{"formula": "melt-quenched amorphous InGaZnO4 (quench rate 3 K/ps)", "case": "O atom (bonded to 1 In, 1 Ga and 1 Zn at 1.83 to 2.10 Å), defect-free quenched configuration #8", "xc": "r2SCAN meta-GGA", "remark": "such values missed their lab check; a learned potential made the glass", "¹⁷O quadrupole coupling constant (C_Q) [MHz]": 5.46, "electric field gradient asymmetry parameter": 0.44}